Simulation summary

Compound & Functional & Remark & Site-to-site spread (1σ) in the (+1/-1) defect level with only the hydride included in charge state -1 [eV] \\
\hline
H_i in amorphous InGaZnO₄ & HSE06 & a learned potential made the glass; not checked against measurements; the RPA puts such levels lower in energy & 0.18 \\